Computed values

intermetallic Mg2CdSc6In3 (C2/m, #12), +2.4% biaxial strain parallel to (100) by DFT-r2SCAN -> out-of-plane strain normal to (100) -2.559 %